Simulation summary

| compound | space group | case | method | remark | result |
|---|---|---|---|---|---|
| (110) surface of germanium with every outermost atom terminated by a single fluorine atom | - | etch step (*Ge)(*GeF)2GeF + H2O(g) → (*Ge)(*GeF)GeF(OH) + *GeHF (H2O breaking the Ge-Ge chain bond), supercell cross-section 1.36 nm² | r²SCAN+rVV10 | its k-points omit Γ, so the gap may be too wide | position of the slab's highest filled level prior to reaction, with the vacuum level set to zero -7.59 eV; vacuum-aligned LUMO level of the starting slab -5.52 eV |
| a-InGaZnO (In:Ga:Zn = 1:1:2) | - | O atom (bonded to 1 In and 2 Ga; 2.96 Å from the defect) at interstitial H (charge +1; as a hydroxyl; nearest metals Zn at 2.4 Å, Zn at 2.6 Å, Ga at 2.6 Å, In at 2.8 Å and Ga at 2.8 Å) | HSE06 on r²SCAN geometries | such values missed their lab check; a learned potential made the glass | nuclear quadrupole coupling constant C_Q of ¹⁷O 5.02 MHz |
| gas-phase dissociative ionization e⁻ + Si(nBu)Cl3 → Si(nBu)Cl2 + Cl⁺ + 2 e⁻ | - | - | CCSD(T)//ωB97X-D3(BJ) | not checked against measurements | thermochemical threshold Eth(0 K) 17.72 eV |
| adlayer of P(CH3)3 on Al/Cu-terminated θ-CuAl2(101) | - | cell cross-section 1.41 nm^2 | optB88-vdW//rev-vdW-DF2 | not checked against measurements; the surface itself rearranges; at best metastable in rev-vdW-DF2; a forced packing, past saturation | E_ads per adsorbate at 4.3 nm⁻² (average, negative = bound) -0.43 eV |
| Mo3Al | Pm-3n, #223 | vacancy-mediated migration of Sc, Mo sublattice, paired with V_Mo, rich limits at the elemental references or the onset of spontaneous vacancy formation, other compounds not considered | PBEsol on r²SCAN geometries | the same calculation in r2SCAN missed its lab check; an upper bound; diffusion in real samples may be far faster | activation energy of diffusion with equilibrium vacancies, Mo-rich 6.54 eV; activation energy of diffusion with equilibrium vacancies, Al-rich 6.22 eV |
| Mo(SiH3)F5 → MoF5 + SiH3 (gas phase) | - | - | CCSD(T)//ωB97X-D3(BJ) | not checked against measurements; some of this molecule's thresholds have a large triples correction | bond dissociation energy at 0 K 1.00 eV |
| the reaction WOCl4* → WCl4* + O* on Si-terminated tetragonal WSi2(112) precovered with 12.1 O per nm² | - | 1.24 nm² cell | optB88-vdW//rev-vdW-DF2 | the same calculation in rev-vdW-DF2 missed its lab check on clean surfaces' barriers; the barrier may be far too high, as the path may not begin at the reactant's lowest pose; the surface itself rearranges; the layer rearranges into a higher form than its reference, and a lower one may exist; may include a further rebuilding of the surface; it binds differently on the clean surface | transition-state energy relative to that on the clean surface, both referenced to the gas phase 1.95 eV |
| the third intermediate in the aqueous cleavage of the Si-N bond of Si(NHSiH3)(NH2)2-NHSiH3 (a cluster model of silicon nitride) by two HF | - | 3 further explicit waters, etchant at 1 mol/L, its parts already together, associative path; at this point: adduct | ωB97M-V/SMD//B3LYP-D4 | - | Wiberg bond order between the central Si and the leaving N 0.62; central Si atomic charge (IAO) 1.79 e; leaving N atom charge (IAO) -1.16 e |
| reactant complex (RC) of the protolysis NbF4I(g) + HI(g) → NbF3I2(g) + HF(g) | - | singlet spin state | r²SCAN-D4//ωB97X-D3(BJ) | not checked against measurements | enthalpy change from the free reactants at 298 K -17.5 kJ mol⁻¹ |
| aqueous H2SO5 oxidation of Si–H in Si(OSiH3)3-H, a native-oxide-on-silicon cluster model | - | stepwise oxidation by 1 molar preassociated etchant with 3 added explicit waters | LC-ωPBE-D3(BJ)/SMD//B3LYP-D4 | this method missed its lab check; a structure keeps a stray imaginary mode | Gibbs activation energy ΔG‡ of TS1 measured from the separate reactants (2 H transfers with formation of the Si-O bond, 25 °C) 86.3 kJ mol⁻¹ |
| clean hexagonal La2O3(0001) after uptake of 7.5 HCl/nm² | - | removal of one surface atom as H2O(g), 1.20 nm^2 surface supercell | HSE06//r²SCAN+rVV10 | not checked against measurements; a rebuilt layer, which a real surface needn't reach; an upper bound | minimum removal energy over the sites sampled, any ligands coming from the surface 1.60 eV |
| amorphous SiO2 with a surface OH density of 4.1 nm⁻² | - | band of the Si-O stretch of OH bonded to Si (mixed with the motion of the slab's own bonds; Si-O stretch of O bonded to Mo and Si; the lower in wavenumber of 2 such; 5 modes per cell) at the reacting site after the step O-H* + O-MoCl4* → (O)2MoCl3* + HCl (earlier: MoCl5 binds at O-H and loses Cl as HCl), supercell cross-section 1.5 nm² | rev-vdW-DF2 | not checked against measurements; one small patch, and a learned potential made the glass; another conformer than in r2SCAN+rVV10; the product may have lower forms | IR intensity per cell with the field normal to the surface 44 km/mol |
| hydroxylated m-HfO2(-111) with 2.3 terminal OH, 2.3 bridging OH and 2.3 H2O per nm² | - | surface O atom (bonded to O and 3 Hf; 2.4 Å below the adsorbate-free surface's top heavy atom; one of 2 alike) beside reacted F2 (split into 2 × F (on Hf)), surface concentration Γ = 0.76 nm⁻² | r²SCAN on r²SCAN+rVV10 geometries | other products may be lower; less sure, as electrons probably drifted into a level that the hole pulls down | atoms-in-molecules (AIM) charge on O with the core vacancy present and its charge counted -0.43 e |
| a-InGaZnO (In:Ga:Zn = 1:2:1) | - | O atom (bonded to 4 In; 2.87 Å from the defect) at an O vacancy (charge 0; the missing O was bonded to 2 In, 1 Ga and 1 Zn; nearest metals Zn at 1.7 Å, In at 2.1 Å, In at 2.1 Å, Ga at 2.5 Å and In at 3.3 Å) | DFT-r2SCAN | such values missed their lab check; a learned potential made the glass | nuclear quadrupole coupling constant C_Q of ¹⁷O -2.37 MHz; quadrupolar asymmetry 0.47 |
| reaction Zr(CH3O)* → Zr* + CH3O* on Al-terminated D023-ZrAl3(110) | - | - | rev-vdW-DF2 | this method missed its lab check | forward activation barrier from the adsorbed reactant 1.38 eV |
| polar orthorhombic (Pca21) HfO2 with Ca on 3.12% of the cation sites, compensating vacancies on 1.56% of the O sites and uncompensated vacancies on 3.12% of the O sites | - | stress-free, one quasi-random Hf31CaO61 cell, single domain, axis 1 the long one and 3 along the polarization as counted from fluorite | r²SCAN+rVV10 | - | e33 (clamped-ion) 0.56 C m⁻²; ionic contribution to the piezoelectric coefficient e33 -2.05 C m⁻²; clamped-ion elastic stiffness C33 432 GPa |
| reaction Si2Cl6* → 2 SiCl3* on Si/Ti-terminated C54-TiSi2(131) (axes a < b < c) | - | - | RPBE//rev-vdW-DF2 | the path may rise further; only an estimate, as no saddle converged; the reactant is unbound in this method, so this means little | forward activation barrier from the adsorbed reactant 0.77 eV |
| polar orthorhombic (Pca21) Hf0.5Zr0.5O2 with Ba on 3.12% of the cation sites and Ta on 6.25% of the cation sites | - | unstressed, one Zr15Hf14Ta2BaO64 SQS, uniform polarization inversion, polar → tetragonal → reversed polar | DFT-r2SCAN | not checked against measurements; the band's highest image may be no saddle | ΔEsw (switching barrier) 52.5 meV per formula unit |
| NbN | P-6m2, #187 | Rh diffusing interstitially | DFT-r2SCAN | not checked against measurements | activation energy for migration within the (001) plane 2.22 eV; 3D migration barrier 2.95 eV; solution energy at the highest saddle point, relative to bulk Rh 12.22 eV |
| reaction Mo(CH3C(CH2)(CH3)N)((CH3)3CN)(N(CH3)2)2* → Mo((CH3)3CN)(N(CH3)2)2* + CH3C(CH2)(CH3)N* on Mo/Si-terminated tetragonal MoSi2(110) | - | - | rev-vdW-DF2 | this method missed its lab check; the barrier may be too low, as DFT didn't follow the whole path | forward activation barrier from the adsorbed reactant 0.52 eV |
| an antiparallel bilayer of GaSe-type AlSe on GaSe in AbbA BaaB stacking | - | sites lettered from the bottom, anions in capitals, strained to a common lattice | rev-vdW-DF2 | not checked against measurements | electrostatic potential difference (vacuum above minus vacuum below) 30.1 mV; interlayer C-mode frequency (rigid-layer approximation) 13.5 cm^-1; rigid-layer LBM frequency 28.2 cm^-1 |
| cubic GaAs | - | S_As-Ga_As associate, charge 0, spin 1/2, about C1 symmetry, nucleus: Ga with 4 Ga at 2.37 to 2.52 Å, part of the defect and with the most spin | DD-PBE0 on HSE06 geometries | sensitive to the k-mesh | net spin within the atom's Voronoi cell 0.213 electrons |
| Cu at the coincidence interface of Ir(111) with two sheets of graphene | - | one solute per 0.83 nm² of interface, 13:16 surface-cell match, rotation angle 13.9°, graphene under -0.5% and -0.5% in-plane strain | r²SCAN+rVV10 | the same calculation in r2SCAN missed its lab check; an idealized interface, with no sites tried inside the graphene | Rice-Wang work-of-separation change ΔW_sep per segregated atom ending up on the exposed graphene (positive if strengthening) 3.35 eV; per-area change in the work of separation for a solute on the graphene fracture surface 0.65 J m-2 |
| a-InGaZnO (In:Ga:Zn = 2:1:1) | - | In atom (with a share of the trapped electrons; neighbours O at 2.15 and 2.55 Å; H at 2.34 Å; nearest metal Zn at 2.95 Å; 2.34 Å from the defect) at an O vacancy with one H 3.7 Å away (charge -1; as H on metal; the missing O was bonded to 1 In, 1 Ga and 1 Zn; the metals nearest to the vacant site are In at 2.2 Å, In at 2.6 Å, Ga at 3.3 Å, Zn at 3.6 Å and Ga at 3.8 Å) | DFT-r2SCAN | a learned potential made the glass; it may ionize in a larger cell; metals trap two of the electrons, and in HSE06 such forms are almost never as stable as charge +1; includes a lasting rearrangement of the glass | Δns in the atomic sphere relative to the same atom without the defect 0.42 |
| tetragonal (P42/nmc) Hf0.5Zr0.5O2 with Ge on 6.25% of the cation sites and Ti on 6.25% of the cation sites | - | stress-free, one quasi-random Hf14Zr14Ge2Ti2O64 cell | r²SCAN+rVV10 | this method missed its lab check | ΔE vs. Pca2_1 -1.2 meV per formula unit |
| Mg and Mo co-doped wurtzite GaN (37.5% and 12.5% of cation sites, respectively) | - | σ = 0, single SQS configuration, Ga24Mg18Mo6N48 | r²SCAN+rVV10 | - | ECN of N 3.6; average bond length of N 1.960 angstrom |
| O vacancy with added NH near the a-La2O3/a-SiO2 interface | - | depth in a-La2O3 = 0.5 Å, relative to interface 1 | TASK | one site in one model; one charge is only metastable; the glass itself may hold the carrier; the passivant doesn't stay bonded at the defect; includes a wider rearrangement of the stack; involves a charge at which the stack's own anions bond to each other; an unsure charge correction; its depth differs with its charge; the same calculation in HSE06 missed its lab check | ε(+6/+5) − E_VBM, a-La2O3 -0.04 eV |
| clean Ru(0001) surface | - | C atom (bonded to H and 2 C, and to Ru of the surface; C-C 1.44 to 1.48 Å, C-surface Ru 2.17 Å; one of 2 alike) of intact adsorbed Mo(C6H6)2, surface concentration Γ = 0.99 nm⁻² | RPBE ΔSCF on r²SCAN+rVV10 geometries | its lab check passed, but had no case like this; partly dissociated, with a bond stretched by over 18%; at best metastable, as a reacted form is lower | C 1s core-level binding energy (CLBE, Fermi-level reference, aligned to one measured peak) 283.85 eV |
| hydrogen-covered InN(000-1) | - | reaction H* → H(g) (desorption of a radical) at a surface N atom, θ(H) = 3/4, in-plane cell area 1.30 nm² | r²SCAN+rVV10 | not checked against measurements | E_des 4.70 eV |
| diffusion of the pair of substitutional Mo and a vacancy on Si sites along the (011) twin boundary in MnP-type NiSi | - | - | RPBE | not checked against measurements; a path might leave an antisite behind | migration activation energy Ea,m parallel to [100] 1.56 eV; migration activation energy Ea,m parallel to [01-1] 1.47 eV; excess migration barrier over bulk for the easiest direction 0.19 eV; migration barrier in the easiest direction minus the bulk's, plus the segregation energy -0.34 eV |
| Mo3Si | Pm-3n, #223 | vacancy-mediated migration of Hf, on the Mo sublattice, in a pair with one Mo vacancy | DFT-r2SCAN | - | QB(Hf, TS) from Bader charge analysis 1.13 e; magnetic moment of Hf at the transition state 0 μ_B; defect relaxation volume in the saddle-point configuration 2.4 Å³; d_min(Hf-Si) at the TS 2.52 angstrom; d_min(Hf-Mo) at the TS 2.57 angstrom |
| (0001)-oriented wurtzite-phase ZnO, surface-hydroxylated to 5.6 bridging OH groups/nm² | - | C atom (in C2H5; bonded to 2 H and C, and to Zn of the surface) of reacted GaEt3 (split into C4H10Ga (on O) and C2H5 (on Zn)), surface concentration Γ = 0.92 nm⁻² | PBEsol ΔSCF on r²SCAN+rVV10 geometries | not checked against measurements; the slab has an unscreened polarization field; other products may be lower | CLS of C 1s relative to C bonded to 2 H, C and Ga in triethylgallium vapour -3.16 eV |